DFT results

formula	system	theory	remark	initial-state chemical shift of the O 1s binding energy from its mean in the defect-free film [eV]	initial-state contribution to the O 1s binding energy shift, referenced to the same atom with no defect present [eV]
amorphous In-Ga-Zn-O (In:Ga:Zn = 2:1:1)	O atom (bonded to 1 In and 2 Ga; 3.49 Å from the defect) at an O vacancy holding one H (charge -1; as H on metal; the missing O was bonded to 1 In, 1 Ga and 1 Zn; nearest metals Ga at 1.5 Å, In at 1.9 Å, Zn at 2.4 Å, Ga at 3.4 Å and Ga at 3.6 Å)	DFT-r2SCAN	not checked against measurements; a learned potential made the glass; it may ionize in a larger cell; metals trap two of the electrons, and in HSE06 such forms are almost never as stable as charge +1; without the cell's charged background, about 0.2 eV higher per unit of positive charge; with the core hole its sign may differ	0.44	0.03
amorphous Ga-Zn oxide (Ga:Zn = 5:1)	O atom (bonded to 1 Ga and 2 Zn; 3.73 Å from the defect) at an O vacancy with one H 2.0 Å away (charge -1; as H on metal; the missing O was bonded to 3 Ga; the metals nearest to the vacant site are Ga at 1.2 Å, Ga at 1.5 Å, Ga at 2.9 Å, Ga at 3.3 Å and Ga at 3.5 Å)	DFT-r2SCAN	not checked against measurements; a learned potential made the glass; metals trap two of the electrons; includes a lasting rearrangement of the glass; without the cell's charged background, about 0.2 eV higher per unit of positive charge; with the core hole its sign may differ	-0.55	0.04